DFT results

At the PBEsol level, AgCuY$_{2}$O$_{4}$ (space group P$\bar{6}$m2) (SL with (m, n) = (1, 1)) shows an E$_{f}$ of -2.37 eV atom⁻¹. At the r2SCAN+D3(BJ) level, IrTeF (space group P3m1) (remark: doubtful: two programs disagree under rev-vdW-DF2) shows an E$_{f}$ of -0.75 eV atom⁻¹. According to MACE-MPA-0 (machine-learned potential), FeCo2Zn (space group Fm-3m) has an E$_{f}$ of -0.05 eV atom⁻¹. At the r2SCAN level, MgAsP (space group C222) (SL with (m, n) = (2, 2)) shows an E$_{f}$ of -0.44 eV atom⁻¹. According to MACE-MPA-0 (machine-learned potential), YCaSeS (space group P4mm) (SL with (m, n) = (2, 2)) has an E$_{f}$ of -1.96 eV atom⁻¹. According to PBEsol, SrBaO$_{8}$ (space group P2/m) (SL with (m, n) = (2, 2)) (remark: doubtful: the cells may differ in a second way, such as a distortion that only some of them made, so their differences needn't come from the stated change) has an E$_{f}$ of -1.10 eV atom⁻¹. According to r2SCAN+rVV10, SSe2Sn2TeZn2 (space group P3m1) ((2,2) superlattice) has an E$_{f}$ of -0.43 eV atom⁻¹. At the PET-OMat-S (machine-learned potential) level, PtNiNb$_{2}$Ge$_{2}$ (space group Pmc2$_{1}$) (SL with (m, n) = (1, 1)) shows an E$_{f}$ of -0.53 eV atom⁻¹. At the WC level, Ni2Cu (space group P-3m1) (remark: doubtful: it includes the strain energy of another functional's geometry) shows an E$_{f}$ of 0.03 eV atom⁻¹. At the SevenNet-l3i5 (machine-learned potential) level, Ni$_{8}$FeCr (space group P4/n) (SL with (m, n) = (2, 2)) shows an E$_{f}$ of -0.09 eV atom⁻¹. According to PBEsol, Co$_{2}$CaSiGe (space group I4mm) has an E$_{f}$ of -0.60 eV atom⁻¹. According to PBEsol, Ag$_{2}$Ca$_{2}$SrBa (space group Amm2) (SL with (m, n) = (1, 1)) has an E$_{f}$ of -0.14 eV atom⁻¹.